{"compound": "Ir2AlB2", "space_group": "I4/mmm", "method": "r2SCAN", "mean Bader charge (Ir) [e]": -1.47, "mean Bader charge (Al) [e]": 2.13, "mean Bader charge (B) [e]": 0.41}
{"compound": "Sn6Mn6Ho", "space_group": "P6/mmm, #191", "method": "r2SCAN", "mean Bader charge (Ho) [e]": 1.49, "mean Bader charge (Mn) [e]": 0.26, "mean Bader charge (Sn) [e]": -0.51}
{"compound": "GdCuSe2O6Cl", "space_group": "P-1, #2", "method": "r2SCAN+U", "mean Bader charge (Gd) [e]": 2.27, "mean Bader charge (Cu) [e]": 1.22, "mean Bader charge (Se) [e]": 2.09, "mean Bader charge (Cl) [e]": -0.66, "mean Bader charge (O) [e]": -1.17}
{"compound": "RhK2H2F8", "space_group": "P21/c, #14", "method": "r2SCAN", "mean Bader charge (K) [e]": 0.92, "mean Bader charge (Rh) [e]": 2.01, "mean Bader charge (H) [e]": 0.75, "mean Bader charge (F) [e]": -0.67}
{"compound": "Cs4Ca3InCl12", "space_group": "Im-3m", "method": "r2SCAN+rVV10", "mean Bader charge (Cs) [e]": 0.89, "mean Bader charge (Ca) [e]": 1.58, "mean Bader charge (In) [e]": 1.32, "mean Bader charge (Cl) [e]": -0.80}
{"compound": "NiV2Si", "space_group": "P4/mmm, #123", "method": "r2SCAN", "mean Bader charge (V) [e]": 0.74, "mean Bader charge (Ni) [e]": -0.83, "mean Bader charge (Si) [e]": -0.64}
{"compound": "Al6ZnPdSr2", "space_group": "R-3, #148", "method": "r2SCAN", "mean Bader charge (Sr) [e]": 1.32, "mean Bader charge (Pd) [e]": -3.32, "mean Bader charge (Zn) [e]": -1.04, "mean Bader charge (Al) [e]": 0.29}
{"compound": "Bi7Cu4S12", "space_group": "C2/m", "method": "r2SCAN", "mean Bader charge (Bi) [e]": 1.25, "mean Bader charge (Cu) [e]": 0.52, "mean Bader charge (S) [e]": -0.90}
{"compound": "Fe3Ni3Ir2", "space_group": "Immm", "method": "r2SCAN", "mean Bader charge (Fe) [e]": 0.47, "mean Bader charge (Ni) [e]": -0.13, "mean Bader charge (Ir) [e]": -0.51}
{"compound": "Al4NiDy", "space_group": "Cmcm, #63", "method": "r2SCAN", "mean Bader charge (Dy) [e]": 1.37, "mean Bader charge (Ni) [e]": -3.71, "mean Bader charge (Al) [e]": 0.58}
{"compound": "LiCdBO3", "space_group": "P-6", "method": "r2SCAN", "mean Bader charge (Li) [e]": 0.90, "mean Bader charge (Cd) [e]": 1.32, "mean Bader charge (B) [e]": 2.40, "mean Bader charge (O) [e]": -1.54}
{"compound": "PrRh3B2", "space_group": "P6/mmm", "method": "r2SCAN", "mean Bader charge (Pr) [e]": 1.54, "mean Bader charge (Rh) [e]": -0.43, "mean Bader charge (B) [e]": -0.13}
{"compound": "MgPt7Sn2P2", "space_group": "I4/mmm", "method": "r2SCAN", "mean Bader charge (Mg) [e]": 1.67, "mean Bader charge (Pt) [e]": -0.57, "mean Bader charge (Sn) [e]": 0.83, "mean Bader charge (P) [e]": 0.34}
{"compound": "Ru2TaIn", "space_group": "P4/mmm", "method": "r2SCAN", "mean Bader charge (Ru) [e]": -0.93, "mean Bader charge (Ta) [e]": 1.34, "mean Bader charge (In) [e]": 0.51}
{"compound": "Zr3TeBr7", "space_group": "P3m1, #156", "method": "r2SCAN+rVV10", "mean Bader charge (Zr) [e]": 1.80, "mean Bader charge (Te) [e]": -0.88, "mean Bader charge (Br) [e]": -0.65}
{"compound": "Hg2CaCs3Cl9", "space_group": "P-3m1, #164", "method": "r2SCAN+rVV10", "mean Bader charge (Cs) [e]": 0.89, "mean Bader charge (Ca) [e]": 1.58, "mean Bader charge (Hg) [e]": 0.98, "mean Bader charge (Cl) [e]": -0.69}